First-principles data

Crystal	Symmetry	System	Theory	Result
BiIn2Ni2Co2Sb	Pm, #6	-	r²SCAN	volume 17.4 Å³/atom
Ge2SeTe	Pmn21, #31	(010) biaxial strain, ε = +2.4%	B1WC	theoretical smallest direct gap 1.270 eV